Computed values

the scandium digermanide (061) surface (space group Cmcm) was studied in r²SCAN, where its surface formation energy equals 1.01 J m⁻².
the La2NbO5 (110) surface (space group C2/m) was studied in r²SCAN, where its surface formation energy equals 0.79 J m⁻².
the F48In8P7Rh (1-10) surface (space group P1) was studied in r²SCAN (remark: perhaps lowered by a distortion), where its surface formation energy equals 0.09 J m⁻².
the CaPd4Sn2 (210) surface (space group P4_2/mnm) was studied in r²SCAN, where its surface formation energy equals 1.03 J m⁻².
The (110) surface of LaGd3Ta12O36 (space group Cm) was studied in r²SCAN, where its surface formation energy equals 1.25 J m⁻².
Within r2SCAN+rVV10, the (101) surface of MnAlCl6 (space group C2) is found to have a surface formation energy of 0.19 J m⁻².
Within r²SCAN, the Ba8O32Sr7Tc (110) surface (space group P1) (remark: may be polar) is found to have a surface formation energy of 0.51 J m⁻².
Within r2SCAN+rVV10, the (101) surface of La3Si2O (space group P-1) is found to have a surface formation energy of 0.87 J m⁻².
Within r²SCAN, the Mg16Sr3 (10-13) surface (space group P6_3/mmc) is found to have a surface formation energy of 0.77 J m⁻².
the CaCu2Sn2 (201) surface (space group P4/nmm) was studied in r²SCAN, where its surface formation energy equals 0.86 J m⁻².
The (100) surface of Cu3Ga (space group Pmmn) was studied in r²SCAN, where its surface formation energy equals 1.31 J m⁻².
Within r²SCAN, the CoRu3Sc4 (211) surface (space group I4/mmm) is found to have a surface formation energy of 2.06 J m⁻².